Calculated properties

compound & method & remark & hole barrier [eV] \\
\hline
single-layer bismuth selenide/vanadium nitride (100) & r²SCAN+rVV10 with HSE06 band edges & this method failed a lab check: a barrier's change between two contacts, against spectra & 1.794 \\
HfW on amorphous HfO2 & r²SCAN with HSE06 band edges & a learned potential made the glass; doubtful & 4.378 \\